Computed values

We ran optB88-vdW on Cr2Ga2Se5S (Cm) (remark: doubtful: it includes the strain energy of another functional's geometry) and found that its alloy formation enthalpy from the Cmc21 parent compounds CrGaSe3 and CrGaS3 is 5.581 meV/atom. We ran optB88-vdW on Cr2Ga2Se3S3 (Cm) (remark: doubtful: it includes the strain energy of another functional's geometry) and found that its alloy formation enthalpy from the Cmc21 parent compounds CrGaSe3 and CrGaS3 is 11.92 meV/atom.